| Formula | Symmetry | System | Functional | Remark | Highest-frequency Γ mode without LO–TO splitting [cm⁻¹] |
|---|---|---|---|---|---|
| V2W | I4/mmm, #139 | in the Ta2W lattice | GGA-PBEsol | without LO-TO splitting | 190 |
| Pd9CdIn2 | P-3m1 | - | SevenNet-0 (machine-learned potential) | without LO-TO splitting | 166 |
| Sc4InAl3N8 | R3m, #160 | - | r²SCAN | without LO-TO splitting | 742 |
| YAgSSe | Cmm2, #35 | - | r²SCAN | without LO-TO splitting | 296 |